Simulation summary

r²SCAN run on InGaAs2 in P-4m2, Fe migration by the interstitial mechanism, ordered zinc-blende, charge +1, unpaired electrons: 3 (remark: The search reached its limit of time before it had tried every likely hop, so a lower path is likelier than usual) finished: migration energy in the (0 0 1) plane = 0.35 eV, upper limit on E_mig for 3D diffusion = 0.52 eV
HSE06 run on BaZn2F6 (10-10) in P-31m, terminated by 2 F, with Zn beneath, from the bulk band edges finished: valence band maximum below the vacuum level = 9.35 eV
r2SCAN+rVV10 run on Na2O2·8H2O in C2/c, (10-1) surface, ending in 2 H over H finished: depth of empty surface states below the conduction band minimum = 0.28 eV, half the trace of the surface stress tensor (tensile positive) = 0.2 N/m
r2SCAN with HSE06 band edges run on Sr6SnO8 in Fm-3m, native strontium interstitial, in the growth environment that most promotes this defect (remark: further charges may be stable) finished: defect formation energy of the +2 charge state for EF at the valence band edge = -5.24 eV, defect formation energy of the +1 charge state for EF at the valence band edge = -1.42 eV, defect formation energy of the 0 charge state for EF at the valence band edge = 2.51 eV